cubic perovskite BTO; DFT-r2SCAN (remark: doubtful: it includes the strain energy of another functional's geometry); total energy with respect to the Amm2 structure: 2.28 meV/atom
Pb2ZrTiO6 [R3m]; SevenNet-l3i5 (machine-learned potential); total energy with respect to the Amm2 structure: 0.04 meV/atom